At the rev-vdW-DF2 level, the elementary step HCHO* + * → HCO* + H* on Ru(10-11) (remark: this method missed its lab check) shows a barrier height from the adsorbed reactant to the transition state of 0.12 eV and an apparent activation energy relative to the gas-phase reactant of -1.83 eV. According to rev-vdW-DF2, SiI_ads → I_ads + Si_ads on the (321) surface of molybdenum (remark: this method missed its lab check; the saddle is mainly another motion than the bond's breaking) has a barrier height from the adsorbed reactant to the transition state of 0.10 eV.